{"compound": "SiH2Cl2 adsorbed on Si-terminated Mo3Si(110)", "method": "detailed balance with unit sticking on RPBE//rev-vdW-DF2", "remark": "the same calculation in rev-vdW-DF2 missed its lab check on binding energies; some starts fell apart, so it may be short-lived", "log10 k_des(200 °C) in s⁻¹": 9.3, "log10 k_des(300 °C) in s⁻¹": 10.6, "log10 k_des(400 °C) in s⁻¹": 11.5}
{"compound": "Al(CH3)3 on Al-terminated γ-TiAl(110)", "method": "detailed balance with unit sticking on r²SCAN+rVV10//rev-vdW-DF2", "remark": "the same calculation in rev-vdW-DF2 missed its lab check on binding energies; some starts fell apart, so it may be short-lived; the slab's lower magnetic state isn't used", "log10 k_des(200 °C) in s⁻¹": 5.7, "log10 k_des(300 °C) in s⁻¹": 7.8, "log10 k_des(400 °C) in s⁻¹": 9.2}
{"compound": "Ru(0001) with adsorbed AlHCl2", "method": "detailed balance with unit sticking on rev-vdW-DF2", "remark": "this method missed its lab check on binding energies", "log10 k_des(200 °C) in s⁻¹": -13.8, "log10 k_des(300 °C) in s⁻¹": -8.5, "log10 k_des(400 °C) in s⁻¹": -4.9}
{"compound": "Sc(N(CH3)2)3 adsorbed on Al/Sc-terminated Al3Sc(111)", "method": "detailed balance with unit sticking on rev-vdW-DF2", "remark": "this method missed its lab check on binding energies", "log10 k_des(200 °C) in s⁻¹": -8.5, "log10 k_des(300 °C) in s⁻¹": -3.6, "log10 k_des(400 °C) in s⁻¹": -0.1}
{"compound": "Mo(321) with adsorbed N2H4", "method": "detailed balance with unit sticking on rev-vdW-DF2", "remark": "this method missed its lab check on binding energies", "log10 k_des(200 °C) in s⁻¹": -2.3, "log10 k_des(300 °C) in s⁻¹": 1.0, "log10 k_des(400 °C) in s⁻¹": 3.3}
{"compound": "TiCl3 adspecies on the Si termination of C54 TiSi2(111)", "method": "detailed balance with unit sticking on optB88-vdW//rev-vdW-DF2", "remark": "the same calculation in rev-vdW-DF2 missed its lab check on binding energies", "log10 k_des(200 °C) in s⁻¹": -3.3, "log10 k_des(300 °C) in s⁻¹": 0.2, "log10 k_des(400 °C) in s⁻¹": 2.6}
{"compound": "Co(0001) with adsorbed Co(CH2CHCH2)(CO)3", "method": "detailed balance with unit sticking on optB88-vdW//rev-vdW-DF2", "remark": "the same calculation in rev-vdW-DF2 missed its lab check on binding energies", "log10 k_des(200 °C) in s⁻¹": -6.5, "log10 k_des(300 °C) in s⁻¹": -2.1, "log10 k_des(400 °C) in s⁻¹": 1.0}
{"compound": "C2H2(ads) on CoSi2(111) with Si termination", "method": "detailed balance with unit sticking on r²SCAN+rVV10//rev-vdW-DF2", "remark": "the same calculation in rev-vdW-DF2 missed its lab check on binding energies", "log10 k_des(200 °C) in s⁻¹": -12.0, "log10 k_des(300 °C) in s⁻¹": -6.9, "log10 k_des(400 °C) in s⁻¹": -3.3}
{"compound": "NbBr4(ads) on NbSi2(10-12) with Si termination", "method": "detailed balance with unit sticking on optB88-vdW//rev-vdW-DF2", "remark": "the same calculation in rev-vdW-DF2 missed its lab check on binding energies", "log10 k_des(200 °C) in s⁻¹": -14.2, "log10 k_des(300 °C) in s⁻¹": -8.5, "log10 k_des(400 °C) in s⁻¹": -4.6}
{"compound": "Ni(dmap)2 adsorbed on Ni(111)", "system": "dmap: 1-dimethylamino-2-propoxide", "method": "detailed balance with unit sticking on optB88-vdW//rev-vdW-DF2", "remark": "the same calculation in rev-vdW-DF2 missed its lab check on binding energies", "log10 k_des(200 °C) in s⁻¹": -8.7, "log10 k_des(300 °C) in s⁻¹": -4.0, "log10 k_des(400 °C) in s⁻¹": -0.8}
{"compound": "MoO2Cl2 adsorbed on Si-terminated hexagonal MoSi2(10-11)", "method": "detailed balance with unit sticking on r²SCAN+rVV10//rev-vdW-DF2", "remark": "the same calculation in rev-vdW-DF2 missed its lab check on binding energies", "log10 k_des(200 °C) in s⁻¹": -21.4, "log10 k_des(300 °C) in s⁻¹": -14.5, "log10 k_des(400 °C) in s⁻¹": -9.7}
{"compound": "Rh(211) with adsorbed SiCl2", "method": "detailed balance with unit sticking on rev-vdW-DF2", "remark": "this method missed its lab check on binding energies; some starts fell apart, so it may be short-lived", "log10 k_des(200 °C) in s⁻¹": -23.4, "log10 k_des(300 °C) in s⁻¹": -16.4, "log10 k_des(400 °C) in s⁻¹": -11.5}
{"compound": "AlHCl2 adsorbed on W(110)", "method": "detailed balance with unit sticking on r²SCAN+rVV10//rev-vdW-DF2", "remark": "the same calculation in rev-vdW-DF2 missed its lab check on binding energies", "log10 k_des(200 °C) in s⁻¹": -18.3, "log10 k_des(300 °C) in s⁻¹": -12.2, "log10 k_des(400 °C) in s⁻¹": -8.0}
{"compound": "Ir(CH2CHCHCH2)Cp adsorbed on Ir(211)", "method": "detailed balance with unit sticking on rev-vdW-DF2", "remark": "this method missed its lab check on binding energies", "log10 k_des(200 °C) in s⁻¹": -28.8, "log10 k_des(300 °C) in s⁻¹": -20.5, "log10 k_des(400 °C) in s⁻¹": -14.6}
{"compound": "Al(CH3CH(CH2)CH3)3 on Al-terminated Al3Ta(110)", "method": "detailed balance with unit sticking on r²SCAN+rVV10//rev-vdW-DF2", "remark": "the same calculation in rev-vdW-DF2 missed its lab check on binding energies; some starts fell apart, so it may be short-lived", "log10 k_des(200 °C) in s⁻¹": 5.8, "log10 k_des(300 °C) in s⁻¹": 8.1, "log10 k_des(400 °C) in s⁻¹": 9.7}
{"compound": "CH3Br(ads) on TaSi2(10-12) with Si termination", "method": "detailed balance with unit sticking on r²SCAN+rVV10//rev-vdW-DF2", "remark": "the same calculation in rev-vdW-DF2 missed its lab check on binding energies", "log10 k_des(200 °C) in s⁻¹": 10.7, "log10 k_des(300 °C) in s⁻¹": 11.4, "log10 k_des(400 °C) in s⁻¹": 11.8}